Calculated properties

r²SCAN on r²SCAN+rVV10 geometries predicts that a surface W atom (bonded to H and 10 W; level with the adsorbate-free surface's top heavy atom; one of 3 alike) beside reacted SiH2 (split into Si (on W) and 2 × H (on W)) on bare (110)-oriented tungsten surface (surface coverage 0.88 nm⁻²) (remark: other products may be lower) has a Bader charge of W (ground state) of 0.12 e, a Bader charge of W (with the core hole, counting its charge) of -0.46 e and a range of the initial-state W 4f7/2 shifts over the like atoms (highest less lowest) of 0.10 eV.